Calculated properties

At the PBEsol + Boltzmann transport with a constant mean free path level, FeSi-type PtGa (crystal structure from r2SCAN) (remark: the same calculation in r2SCAN missed its lab check) shows an apparent carrier density from the size of the mean Hall coefficient at 295 K of 0.504 ×10²² cm⁻³ and a Hall mobility at 295 K per nm of mean free path of 4.76 cm²/(V s).
According to DFT-HSE06, interstitial Au in alpha-Al2O3 in R-3c (net spin 1 μB at charge +2 and 0 μB at charge +1) (remark: the same atoms are lower as another defect; it has rearranged away from the named sites) has a transition level above valence band (+2/+1) of 2.88 eV and a transition level below conduction band (+2/+1) of 5.24 eV.
According to DFT-r2SCAN, layered hexagonal (held flat) Al0.75Sc0.25N with Y on 8.33% of the cation sites (clamped to the wurtzite phase's (0001) plane at +2% biaxial strain, one quasi-random Al32Sc12Y4N48 cell) (remark: not checked against measurements) has an energy relative to the wurtzite film of 168.9 meV per formula unit.
At the DFT-PBEsol level, Au6 cluster on Ru(0001) (adsorption only, no surface reaction) (remark: the same calculation in r2SCAN+rVV10 missed its lab check; a larger cell may hold a lower, longer shape) shows an energy of the heaped or upright form less the flat-lying form of 0.49 eV.